DFT results

Task: estimate the TPSS result for copper (Cu).
Answer: density of states within about 0.2 eV of the Fermi level 0.295 states/eV per atom, mean Fermi velocity 11.08 10⁵ m/s, shear modulus (Hill average) 60.90 GPa, Young's modulus (Hill average) 162.2 GPa, elastic constant C11 201.3 GPa and elastic constant C12 140.8 GPa
As measured, Cu (Fm-3m) has a shear modulus of 44 GPa (approximate value), a Young's modulus of 117 GPa (bulk material), a C11 of 170 GPa (fcc, single crystal, 298 K) and a C12 of 121.4 GPa (A1, single crystal, 298 K, adiabatic).

Q: What does PBEsol give for Ga1 Mo1 in Cmcm?
A: The density of states within about 0.2 eV of the Fermi level is 0.801 states/eV per atom and the mean Fermi velocity is 3.667 10⁵ m/s.

Task: estimate the r2SCAN result for C3 Nb1 Ta2 in Immm.
Answer: density of states within about 0.2 eV of the Fermi level 0.297 states/eV per atom

Task: estimate the LDA result for face-centered cubic antimony.
Answer: density of states within about 0.2 eV of the Fermi level 0.673 states/eV per atom and mean Fermi velocity 14.28 10⁵ m/s

Task: estimate the SCAN result for Lu1 Y1 in P-6m2.
Answer: density of states within about 0.2 eV of the Fermi level 1.591 states/eV per atom and mean Fermi velocity 3.308 10⁵ m/s

Task: estimate the WC result for B2 CoFe in Pm-3m.
Answer: density of states within about 0.2 eV of the Fermi level 0.723 states/eV per atom, spin polarisation near the Fermi level -59.68 % and largest spin moment on one atom 2.797 μB
When it is measured, the ordered moment is 2.9 μB (for Fe).

Q: What does r²SCAN+rVV10 give for TaWS4 in P-6m2?
A: The density of states within about 0.2 eV of the Fermi level is 0.371 states/eV per atom.

Task: estimate the LDA result for Al2 Nb1 Ni1 in I-4m2 (+3% (001) biaxial strain).
Answer: density of states within about 0.2 eV of the Fermi level 0.822 states/eV per atom, energy relative to the unstrained cell 15.78 meV/atom and mean in-plane stress, positive in tension 5.777 GPa

Task: estimate the r2SCAN result for AuCu3-type ScPd3.
Answer: density of states within about 0.2 eV of the Fermi level 0.644 states/eV per atom, mean Fermi velocity 3.846 10⁵ m/s, shear modulus (Hill average) 65.17 GPa, Young's modulus (Hill average) 172.2 GPa, elastic constant C11 215.7 GPa and elastic constant C12 133.5 GPa

Task: estimate the PBEsol result for O6 Pb2 Ru1 Zr1 in P4/mmm.
Answer: density of states within about 0.2 eV of the Fermi level 0.344 states/eV per atom and spin polarisation near the Fermi level -5.20 %

Task: estimate the r2SCAN result for rock-salt silicon carbide in Fm-3m.
Answer: density of states within about 0.2 eV of the Fermi level 0.109 states/eV per atom

Task: estimate the PBE result for Mo1 N2 W1 in Pmma (+3% axial strain in the [010] direction).
Answer: density of states within about 0.2 eV of the Fermi level 0.424 states/eV per atom, energy relative to the unstrained cell 13.11 meV/atom and uniaxial stress, positive in tension 13.66 GPa